Calculated properties

formula  space group  system  theory  calculated bandgap energy [eV]
ordered In₀.₆Al₀.₄P₀.₆As₀.₄  #44  (100)-oriented surface, 4.1 Å thin film  sX-LDA  1.90